DFT results

- LiAg3TiSeS3 (R3m, rhombohedral): r2SCAN one-third of the trace of the high-frequency dielectric tensor 5.508, orientationally averaged refractive index in the long-wavelength limit 2.347
- V2Pd8NiRu (C2/m, monoclinic), uniaxially strained by +2.4% along [010]: HISS calculated bandgap 0.00 eV